Computed values

[PET-OMat-S (machine-learned potential)] Na1 O1 Rb1 [R-3m]: lowest optical phonon at the zone centre (negative if imaginary) = 57.73 cm⁻¹
[hybrid DFT (HSE06)] Al1 Ga1 Sb2 [P3m1]: computed band gap = 0.79 eV
[DFT (r2SCAN)] BeAg2SiS4 [I-42m]: static dielectric constant = 8.5
[PET-OMat-S (machine-learned potential)] Al1 In2 N5 Sc2 [R3m]: formation energy = -0.84 eV/atom
[DFT (r2SCAN)] Pt3 Zn1 [P4/mmm]: resistivity from phonons at 300 K (in the basal plane) = 8.139 μΩ cm, resistivity from phonons at 300 K (along c) = 16.87 μΩ cm, electron-phonon coupling constant λ = 0.428, electrons' mean free path at 300 K = 9.454 nm
[M08-HX] As2 Fe1 O1 [Pmc21], -3.6% axial strain in the [100] direction: computed band gap = 4.18 eV
[DFT (r2SCAN)] Cd5ZnSSe5 [R3], -0.5% biaxial strain in the (0001) plane: energy relative to the unstrained cell = 0.384 meV/atom, mean in-plane stress, positive in tension = -0.458 GPa
[DFT-PBEsol] TiSiC2 [P63mc] (remark: doubtful): mean electronic relative permittivity = 14.92, mean lattice thermal conductivity at 300 K = 71.35 W/(m K), lattice thermal conductivity across the c axis at 300 K = 86.12 W/(m K), lattice thermal conductivity along the c axis at 300 K = 41.83 W/(m K), mean lattice thermal conductivity at 300 K with a single isotope of each element = 75.97 W/(m K), long-wavelength refractive index (mean over directions) = 3.863